Simulation summary

1. amorphous Zn2SiO4 network, reaction Zn-O + NH3 → Zn-NH2 + H-O of one molecule with one Zn-O bond, typical site, 2.07 Å Zn–O bond between the attacked Zn (bonded to 4 O) and the leaving O (bonded to 1 Si and 3 Zn, at 98°, 113° and 121° to the bond), product side: r2SCAN+rVV10 (remark: a learned potential made the glass; other bonds change too) Bader charge of the attacked Zn 1.31 e, Bader charge of the leaving O -1.48 e, Bader charge of the molecule's N -1.35 e, Bader charge of the transferred H 0.66 e